Computed values

Crystal  Symmetry  Case  Method  Remark  Result
ordered ZrBr₁.₅Cl₂.₅  P1  +2% biaxial strain in (001), no Poisson relaxation  LDA  -  energy difference ΔE with respect to the unstrained lattice 2.603 meV/atom; mean in-plane stress (negative in compression) 0.708 GPa
In₃AsSb₂  I-4m2  under biaxial strain of +1.5% in the (001) plane  PET-MAD-S 1.6 (machine-learned potential)  -  energy difference ΔE with respect to the unstrained lattice 2.799 meV/atom; mean in-plane stress (negative in compression) 0.911 GPa
Ba2CaTi3O9  Amm2  +0.75% biaxial strain in the (001) plane  MACE-MPA-0+D3(BJ) (machine-learned potential)  -  energy difference ΔE with respect to the unstrained lattice 1.493 meV/atom; mean in-plane stress (negative in compression) 2.498 GPa
ordered Mg₀.₅Cd₀.₅Se₀.₂₅Te₀.₇₅  Fmm2  under biaxial strain of +1.6% in the (001) plane  GGA-PBEsol  -  energy difference ΔE with respect to the unstrained lattice 1.775 meV/atom; mean in-plane stress (negative in compression) 0.577 GPa
GeSi₂N₄  Pm  ε_[010] = +1%, uniaxial  GFN1-xTB (tight binding)  -  energy difference ΔE with respect to the unstrained lattice 1.050 meV/atom; axial stress under uniaxial loading (tensile positive) 2.957 GPa
FeCo₇  P-6m2  under biaxial strain of -0.8% in the (0001) plane  GGA-PBEsol  doubtful  energy difference ΔE with respect to the unstrained lattice 2.410 meV/atom
ordered AlP₀.₅As₀.₅  R3m  under biaxial strain of -1.5% in the (0001) plane  GGA-PBE  -  energy difference ΔE with respect to the unstrained lattice 5.448 meV/atom; mean in-plane stress (negative in compression) -2.640 GPa
ordered Sn₀.₇₅Ge₀.₂₅S₀.₅Se₁.₅  P-3m1  under biaxial strain of -0.8% in the (0001) plane  LDA  -  energy difference ΔE with respect to the unstrained lattice 1.120 meV/atom; mean in-plane stress (negative in compression) -1.040 GPa
InBiPBr  -  sheet, +2% biaxial strain in its plane  LDA  -  energy difference ΔE with respect to the unstrained lattice 5.479 meV/atom; avg. in-plane σ2D (tension > 0) 1.237 N/m
ordered PbS₀.₆Te₀.₄  I4/mmm  under biaxial strain of +1.5% in the (110) plane  rev-vdW-DF2  -  energy difference ΔE with respect to the unstrained lattice 4.999 meV/atom; mean in-plane stress (negative in compression) 1.641 GPa
Ta3WC2N2  Cm  -1.2% biaxial strain in the (100) plane  PET-OMAD-S (machine-learned potential)  -  energy difference ΔE with respect to the unstrained lattice 6.406 meV/atom; mean in-plane stress (negative in compression) -8.280 GPa
ordered InP₀.₆₂₅As₀.₃₇₅  Pm  ε_[100] = +1.6%, uniaxial  GFN1-xTB (tight binding)  -  energy difference ΔE with respect to the unstrained lattice 1.883 meV/atom; axial stress under uniaxial loading (tensile positive) 1.425 GPa
Sr₂TiMnO₆  Fm-3m  +2.4% biaxial strain in (001), no Poisson relaxation  MACE-MPA-0 (machine-learned potential)  -  energy difference ΔE with respect to the unstrained lattice 13.50 meV/atom; mean in-plane stress (negative in compression) 7.192 GPa
Li₂NiMn₃O₈  R-3m  under biaxial strain of +1% in the (0001) plane  SevenNet-l3i5+D3(BJ) (machine-learned potential)  not the ground state  energy difference ΔE with respect to the unstrained lattice 1.464 meV/atom; mean in-plane stress (negative in compression) 2.294 GPa
LiAuTe  Fddd  +3% uniaxial strain along [010], other dimensions held  GGA-PBE  -  energy difference ΔE with respect to the unstrained lattice 2.173 meV/atom; axial stress under uniaxial loading (tensile positive) 0.939 GPa
ZrSnN₂Cl₂  -  two-dimensional crystal, strained -2% along both in-plane axes  GGA-PBEsol  -  energy difference ΔE with respect to the unstrained lattice 10.12 meV/atom; avg. in-plane σ2D (tension > 0) -4.367 N/m
ordered Sn₀.₅Ge₀.₅  Pmma  under +1.5% shear between [100] and [010]  PET-OMAD-S (machine-learned potential)  -  energy difference ΔE with respect to the unstrained lattice 0.356 meV/atom; shear stress 0.256 GPa
K₂Sn₂CS  P3m1  under +2.25% shear between [1-100] and [0001]  PET-MAD-S 1.6 (machine-learned potential)  -  energy difference ΔE with respect to the unstrained lattice 0.543 meV/atom; shear stress 0.267 GPa
MoCoNiSi₃  R3m  under biaxial strain of +0.8% in the (0001) plane  PET-OMAD-S (machine-learned potential)  -  energy difference ΔE with respect to the unstrained lattice 1.560 meV/atom; mean in-plane stress (negative in compression) 1.901 GPa
Ba2ZrTiO6  Amm2  +2.25% shear strain between [010] and [100]  rigid-ion Morse (force field)  doubtful  energy difference ΔE with respect to the unstrained lattice 2.221 meV/atom; shear stress 2.283 GPa
MnCoNi₆  P4/mmm  under uniaxial strain of +3% in the [001] direction, other dimensions fixed  PET-OMat-S (machine-learned potential)  -  energy difference ΔE with respect to the unstrained lattice 7.605 meV/atom; axial stress under uniaxial loading (tensile positive) 7.233 GPa
InGa3P4  R3m  +2.4% biaxial strain in the (11-20) plane  PET-OMAD-S (machine-learned potential)  -  energy difference ΔE with respect to the unstrained lattice 11.38 meV/atom; mean in-plane stress (negative in compression) 3.487 GPa
ZnSnO3  R32  -1% biaxial strain in the (0001) plane  GGA-PBEsol  -  energy difference ΔE with respect to the unstrained lattice 2.554 meV/atom; mean in-plane stress (negative in compression) -3.341 GPa
AlTaO4  C2/m  -0.75% biaxial strain in the (001) plane  PET-MAD-S 1.6+D3(BJ) (machine-learned potential)  -  energy difference ΔE with respect to the unstrained lattice 1.701 meV/atom; mean in-plane stress (negative in compression) -3.161 GPa
Ge₅Sn  P2/m  under biaxial strain of +2.4% in the (001) plane  SevenNet-l3i5 (machine-learned potential)  -  energy difference ΔE with respect to the unstrained lattice 7.498 meV/atom; mean in-plane stress (negative in compression) 1.903 GPa
Co₃Cu  I4/mmm  under biaxial strain of +1.6% in the (110) plane  GGA-PBEsol  doubtful  energy difference ΔE with respect to the unstrained lattice 5.923 meV/atom
layered α-LiAlO₂  -  under biaxial strain of +2.4% in the (0001) plane  GGA-PBEsol  -  energy difference ΔE with respect to the unstrained lattice 12.94 meV/atom; mean in-plane stress (negative in compression) 10.74 GPa
ordered HfSn₀.₅Si₀.₅O₄  I-4m2  ε_[110] = -2.4%, uniaxial  GGA-PBE  -  energy difference ΔE with respect to the unstrained lattice 2.785 meV/atom; axial stress under uniaxial loading (tensile positive) -2.948 GPa
BiSbTe2  P3m1  +2.4% uniaxial strain along [1-100], other dimensions held  MACE-MPA-0+D3(BJ) (machine-learned potential)  -  energy difference ΔE with respect to the unstrained lattice 3.177 meV/atom; axial stress under uniaxial loading (tensile positive) 1.266 GPa
scheelite HfGeO₄  -  under +4.5% shear between [100] and [001]  r²SCAN  -  energy difference ΔE with respect to the unstrained lattice 5.503 meV/atom; shear stress 3.783 GPa
CaHfNi₂C₂  P-4m2  under biaxial strain of -3% in the (001) plane  PET-OMat-S (machine-learned potential)  -  energy difference ΔE with respect to the unstrained lattice 29.75 meV/atom; mean in-plane stress (negative in compression) -11.23 GPa
IrCuAl2  P4/mmm  -3% biaxial strain in the (100) plane, other dimensions held  PET-OMat-S (machine-learned potential)  -  energy difference ΔE with respect to the unstrained lattice 29.04 meV/atom; mean in-plane stress (negative in compression) -12.41 GPa